HSE06 hybrid DFT run on ordered Ge₀.₅Si₂.₅C (Amm2, No. 38), under 3 GPa finished: N(E) within ~0.2 eV of EF = 0.045 states/eV per atom
HSE06 hybrid DFT run on BaInGeH (P3m1, No. 156), with the lattice vectors of SrInGeH finished: lowest zone-center optical phonon frequency (negative if imaginary) = 102.3 1/cm